[DFT (LDA)] germanium ditelluride [P2₁/c]: near-Fermi-level density of states (DOS, window half-width ≈ 0.4 eV) = 0.289 states/eV per atom
[DFT-PBEsol] A15 AlMo₃ [Pm3̄n]: near-Fermi-level density of states (DOS, window half-width ≈ 0.4 eV) = 0.430 states/eV per atom, maximum zone-centre vibrational frequency of the computational cell = 353.1 1/cm
[HSE06+D3(BJ)] NbS2 [P63/mmc]: near-Fermi-level density of states (DOS, window half-width ≈ 0.4 eV) = 0.472 states/eV per atom
[vdW-DF2] NbVN2 [P-6]: near-Fermi-level density of states (DOS, window half-width ≈ 0.4 eV) = 0.233 states/eV per atom